Calculated properties

According to r2SCAN, CaCdSi2Zn in I-4m2, no. 119 has a formation energy of -0.22 eV atom⁻¹.